DFT results

Compound  Symmetry  System  Theory  Remark  Average volume per atom [Å³/atom]
Cs2HgGeSe4  I-42m  -  PET-OMAD-S (machine-learned potential)  -  31.4
H6O2ICl  R3m  -3% biaxial strain in the (0001) plane  optB88-vdW  doubtful: it relaxed to a cell whose proportions differ from the given one's by over 8%  12.9